First-principles data

* rhombohedral Sr<sub>2</sub>IrZn (No. 160): r2SCAN+SOC DOS within ~0.2 eV of E<sub>F</sub> 0.711 states/eV per atom, ⟨v<sub>F</sub>⟩ 4.008 10⁵ m/s
* orthorhombic Pd<sub>7</sub>SnP<sub>2</sub> (110) (No. 69), 7.9-Å-thick slab: HSE06 DOS within ~0.2 eV of E<sub>F</sub> 0.307 states/eV per atom
* cubic ScHfRuCo (110) (No. 216), 4.4-Å-thick slab: HSE06 DOS within ~0.2 eV of E<sub>F</sub> 0.472 states/eV per atom
* monoclinic NbWS<sub>3</sub>Se (No. 11), two-dimensional structure, thickness 1 layer: r2SCAN+D3(BJ) DOS within ~0.2 eV of E<sub>F</sub> 0.393 states/eV per atom